At the HISS level, Li2RaPbSe4 in I-42m shows a lowest optical phonon frequency at Γ (imaginary shown as negative) of 55.13 cm-1.
At the r2SCAN level, Zr3Pd4P4 in I-42m shows a lowest optical phonon frequency at Γ (imaginary shown as negative) of -50.28 cm-1.
At the rVV10 level, HfS2 (hafnium(IV) sulfide) in R-3m shows a lowest optical phonon frequency at Γ (imaginary shown as negative) of 134.6 cm-1.
At the PET-OMat-S (machine-learned potential) level, LiBC (lithium borocarbide) in P-6m2 shows a lowest optical phonon frequency at Γ (imaginary shown as negative) of 331.4 cm-1.
According to PBEsol, Ti3MoC2As2 in P3m1 has a lowest optical phonon frequency at Γ (imaginary shown as negative) of 126.3 cm-1.
According to SOGGA, ordered Cd0.2Hg0.8Se0.6Te0.4 in Imm2 (+1.6% biaxial strain in the (001) plane, other dimensions held) has a lowest optical phonon frequency at Γ (imaginary shown as negative) of 20.15 cm-1.
At the SevenNet-l3i5+D3(BJ) (machine-learned potential) level, Ag2O3 (silver sesquioxide) in Fdd2 shows a lowest optical phonon frequency at Γ (imaginary shown as negative) of 91.95 cm-1.
At the optB88-vdW level, 1T-tantalum disulphide in P-3m1 (+2.4% uniaxial strain along [11-20]) shows a lowest optical phonon frequency at Γ (imaginary shown as negative) of 200.5 cm-1.